Simulation summary

1. the gas-phase reaction Si(NHiPr)(NMe2)3 → Si(NH2)(NMe2)3 + propene: PBE0-D3(BJ) (remark: not checked against measurements) heat of reaction at 298 K (ΔH, negative if exothermic) 80.6 kJ mol⁻¹, molar reaction entropy Δ_rS_m at 298 K and 1 bar 194 J/(mol K)
2. gas-phase silyl group transfer between InF3 and SiH4 producing In(SiH3)F2 and HF: ωB97M-V//ωB97X-D3(BJ) (remark: not checked against measurements) heat of reaction ΔH at 298 K -20.2 kJ mol⁻¹, Gibbs free energy of reaction at 100 °C and 1 bar -24.8 kJ mol⁻¹, Gibbs free energy of reaction at 200 °C and 1 bar -25.8 kJ mol⁻¹, Gibbs free energy of reaction at 300 °C and 1 bar -26.9 kJ mol⁻¹, Gibbs free energy of reaction at 400 °C and 1 bar -28.1 kJ mol⁻¹
3. gas-phase reaction ZrI3 → ZrI2 + I: rev-vdW-DF2//PBE0-D3(BJ) (remark: not checked against measurements; a ground state's spin is unsure) ΔH_rxn at 298 K 366.2 kJ mol⁻¹
4. gas-phase abstraction Ni(EtCp)2 + H → Ni(cyclo[C(CH2CH2)CHCHCHCH])(EtCp) + H2: ωB97M-V//ωB97X-D3(BJ) (remark: this method missed its lab check on transition metals' reaction enthalpies) heat of reaction ΔH at 298 K -0.7 kJ mol⁻¹, Gibbs free energy of reaction at 100 °C and 1 bar 1.0 kJ mol⁻¹, Gibbs free energy of reaction at 200 °C and 1 bar 0.8 kJ mol⁻¹, Gibbs free energy of reaction at 300 °C and 1 bar 0.6 kJ mol⁻¹, Gibbs free energy of reaction at 400 °C and 1 bar 0.2 kJ mol⁻¹
5. the gas-phase protolysis NiCl2 + N2H4 → Ni(NH2NH)Cl + HCl: ωB97M-V//ωB97X-D3(BJ) (remark: this method missed its lab check on transition metals' reaction enthalpies; a ground state's spin is unsure) heat of reaction ΔH at 298 K 49.9 kJ mol⁻¹, Gibbs free energy of reaction at 100 °C and 1 bar 46.4 kJ mol⁻¹, Gibbs free energy of reaction at 200 °C and 1 bar 45.0 kJ mol⁻¹, Gibbs free energy of reaction at 300 °C and 1 bar 43.4 kJ mol⁻¹, Gibbs free energy of reaction at 400 °C and 1 bar 41.7 kJ mol⁻¹
6. gas-phase reaction HfF4 + H2S → HfF3(SH) + HF: ωB97M-V//PBE0-D3(BJ) (remark: not checked against measurements) heat of reaction at 298 K (ΔH, negative if exothermic) 90.5 kJ mol⁻¹, ΔrG (298 K, 1 bar) 85 kJ mol⁻¹, ΔrG (500 K, 1 bar) 82 kJ mol⁻¹, ΔrG (700 K, 1 bar) 79 kJ mol⁻¹
7. gas-phase oxidative addition Ir(C2H4)Cp + HCl → IrH(C2H4)CpCl: CCSD(T)//ωB97X-D3(BJ) (remark: the same calculation in ωB97M-V missed its lab check on transition metals' reaction enthalpies) heat of reaction ΔH at 298 K -188.1 kJ mol⁻¹
8. gas-phase reaction BH2N(C(CH3)(NCH(CH3)2))(CH(CH3)2) → BH2N(C(CH3)(NCH(CH3)2))(CHCH3) + CH3: optB88-vdW//PBE0-D3(BJ) (remark: not checked against measurements) ΔH_rxn at 298 K 295.4 kJ mol⁻¹
9. the gas-phase reaction Al(N(CH3)2)(CH3)2 → Al(CH3) + N(CH3)3: ωB97M(2)//PBE0-D3(BJ) (remark: not checked against measurements) ΔH_rxn at 298 K 252.9 kJ mol⁻¹
10. gas-phase reaction Al(C2H5)3 → Al(C2H5)2 + C2H5: PBE0-D3(BJ) (remark: not checked against measurements) ΔH_rxn at 298 K 302.3 kJ mol⁻¹, ΔrS at 298 K, 1 bar 187 J/(mol K)
11. the gas-phase protolysis SiHCl3 + N2H4 → SiHCl2NHNH2 + HCl: CCSD(T)//ωB97X-D3(BJ) heat of reaction ΔH at 298 K 16.4 kJ mol⁻¹
12. gas-phase reaction Al(iPr-amd)(CH3)2 → Al(CH3)3 + CH3CH(CH3)NCNCH(CH3)CH3, iPr-amd: N,N'-diisopropylacetamidinate: optB88-vdW//PBE0-D3(BJ) (remark: not checked against measurements) ΔH_rxn at 298 K 252.4 kJ mol⁻¹
13. gas-phase reaction CH3CHCCCH2 → CH2CCCCH2 + H2: r²SCAN+rVV10//PBE0-D3(BJ) (remark: not checked against measurements) ΔH_rxn at 298 K 148.8 kJ mol⁻¹
14. the gas-phase ligand exchange BCl3 + AlH3 → BHCl2 + AlH2Cl: CCSD(T)//ωB97X-D3(BJ) (remark: not checked against measurements) heat of reaction ΔH at 298 K -93.1 kJ mol⁻¹
15. the gas-phase ligand exchange Ni(CH2CHCH2)2 + AlCl3 → Ni(CH2CHCH2)Cl + Al(CH2CHCH2)Cl2: PBE0-D3(BJ)//ωB97X-D3(BJ) (remark: not checked against measurements) heat of reaction ΔH at 298 K 110.0 kJ mol⁻¹
16. gas-phase reaction ZnH(NEt2) → ZnH2 + EtN=CHMe: PBE0-D3(BJ) (remark: not checked against measurements) heat of reaction at 298 K (ΔH, negative if exothermic) 104.9 kJ mol⁻¹, molar reaction entropy Δ_rS_m at 298 K and 1 bar 154 J/(mol K)
17. gas-phase reaction Al(CH3CH(CH3)O)(CH3)2 + SiH(OSiH3)3 → Al(Si(OSiH3)3)(CH3CH(CH3)O)(CH3) + CH4, second reactant: a molecular model of a hydride; surface modeled: silica: PW6B95-D3(BJ)//ωB97X-D3(BJ) (remark: not checked against measurements) heat of reaction ΔH at 298 K -2.5 kJ mol⁻¹
18. vapor-phase oxidative addition (OA) step Ru(C6H6) + H2 → RuH2(C6H6): r²SCAN-D4//ωB97X-D3(BJ) (ωB97X-V for some structures) (remark: the same calculation in ωB97M-V missed its lab check on transition metals' reaction enthalpies) heat of reaction ΔH at 298 K -147.3 kJ mol⁻¹
19. gas-phase reaction Li(NEtMe) → LiH + MeN=CHMe: ωB97M-V//PBE0-D3(BJ) (remark: not checked against measurements) heat of reaction at 298 K (ΔH, negative if exothermic) 128.6 kJ mol⁻¹, ΔrG (298 K, 1 bar) 88 kJ mol⁻¹, ΔrG (500 K, 1 bar) 59 kJ mol⁻¹, ΔrG (700 K, 1 bar) 30 kJ mol⁻¹
20. gas-phase reaction WOI4 → WI4 + O: r²SCAN-D4//PBE0-D3(BJ) (remark: not checked against measurements) ΔH_rxn at 298 K 562.0 kJ mol⁻¹
21. gas-phase protolysis Ru(EtCp)2 + HI → Ru(EtCp)I + EtCpH, EtCpH: 1-ethylcyclopentadiene: PW6B95-D3(BJ)//ωB97X-D3(BJ) (remark: the same calculation in ωB97M-V missed its lab check on transition metals' reaction enthalpies) heat of reaction ΔH at 298 K 168.4 kJ mol⁻¹
22. gas-phase reaction SiH2(NMe2)2 + H2O → SiH2(NMe2)(OH) + HNMe2: CCSD(T)//PBE0-D3(BJ) (remark: not checked against measurements) heat of reaction at 298 K (ΔH, negative if exothermic) -36.3 kJ mol⁻¹
23. exchange reaction RuOF4(g) + BH3(g) → RuH(O)F3(g) + BH2F(g): PBE0-D3(BJ)//ωB97X-D3(BJ) (remark: not checked against measurements; a species has a lower, rearranged form) heat of reaction ΔH at 298 K -184.4 kJ mol⁻¹
24. gas-phase reaction InEt2(hmds) + NH3 → InEt(NH2)(hmds) + C2H6, hmds: bis(trimethylsilyl)amido: ωB97M(2)//PBE0-D3(BJ) (remark: not checked against measurements) heat of reaction at 298 K (ΔH, negative if exothermic) -40.3 kJ mol⁻¹